AlSb (F-43m, #216), silicon on the antimony sublattice at the Sb-core 30° Shockley partial dislocation, Burgers vector 1/6⟨112⟩, line along ⟨110⟩, glide plane (111), core structure: glide set, with its core atoms paired along the line, one defect per 17.5 Å of line by DFT-r2SCAN -> distance from Si to its nearest atom (in the bulk, charge -1) 2.46 Å, Löwdin charge of Si (in the bulk, charge -1) -0.36 e